Simulation summary

crystal	symmetry	system	method	surface energy [J/m2]
SnIrO4	I41md	(110) surface, 4.6 Å film	MACE-MPA-0 (machine-learned potential)	1.2